Computed values

zinc-blende InP (F-43m), Pt on In's site, charge -1
functional: HSE06 hybrid DFT
remark: rough, as its electronic state depends on the k-points; the force constants are rough
force constant k of the Pt–P stretch (4 nearest P atoms): 5.4 eV/Å²